## Ag6SiO8Se in I41/amd, temp. 300 K
r2SCAN meta-GGA results
phonon thermal conductivity in the a direction inside one 100 nm grain: 1.0 W/m-K
b-axis lattice thermal conductivity of a single 100 nm grain: 1.0 W/m-K
grain-interior phonon thermal conductivity parallel to c at 100 nm grain size: 1.1 W/m-K

## nickel orthoborate (Ni3(BO3)2) in Pnnm, temp. 600 K
r²SCAN+U results
phonon thermal conductivity in the a direction inside one 100 nm grain: 4.5 W/m-K
b-axis lattice thermal conductivity of a single 100 nm grain: 4.3 W/m-K
grain-interior phonon thermal conductivity parallel to c at 100 nm grain size: 4.1 W/m-K

## magnesium nickel oxide MgNiO2 in P4/mmm, temp. 300 K
r²SCAN+U results
phonon thermal conductivity in the a direction inside one 100 nm grain: 21 W/m-K
b-axis lattice thermal conductivity of a single 100 nm grain: 21 W/m-K
grain-interior phonon thermal conductivity parallel to c at 100 nm grain size: 15 W/m-K

## davidlloydite (Zn3(AsO4)2·4H2O), temp. 300 K
r2SCAN meta-GGA results
phonon thermal conductivity in the a direction inside one 100 nm grain: 2.0 W/m-K
b-axis lattice thermal conductivity of a single 100 nm grain: 2.9 W/m-K
grain-interior phonon thermal conductivity parallel to c at 100 nm grain size: 2.4 W/m-K

## CrWF6 in R-3, at 600 K
r²SCAN+U results
phonon thermal conductivity in the a direction inside one 100 nm grain: 3.2 W/m-K
b-axis lattice thermal conductivity of a single 100 nm grain: 3.2 W/m-K
grain-interior phonon thermal conductivity parallel to c at 100 nm grain size: 4.2 W/m-K

## Ba4ZrO6 in R-3c, at 300 K
r2SCAN meta-GGA results
phonon thermal conductivity in the a direction inside one 100 nm grain: 1.4 W/m-K
b-axis lattice thermal conductivity of a single 100 nm grain: 1.4 W/m-K
grain-interior phonon thermal conductivity parallel to c at 100 nm grain size: 2.3 W/m-K

## Sr2YSbO6 in P21/c, at 300 K
r2SCAN meta-GGA results
phonon thermal conductivity in the a direction inside one 100 nm grain: 2.4 W/m-K
b-axis lattice thermal conductivity of a single 100 nm grain: 2.3 W/m-K
grain-interior phonon thermal conductivity parallel to c at 100 nm grain size: 2.5 W/m-K

## barium tin sulfide Ba3Sn2S7 in P21/c, temp. 300 K
r²SCAN+rVV10 results
phonon thermal conductivity in the a direction inside one 100 nm grain: 0.43 W/m-K
b-axis lattice thermal conductivity of a single 100 nm grain: 0.44 W/m-K
grain-interior phonon thermal conductivity parallel to c at 100 nm grain size: 0.46 W/m-K